Computed values

Hf1 Ta2 W4 (R3) by DFT (r2SCAN) → formation energy -0.07 eV/atom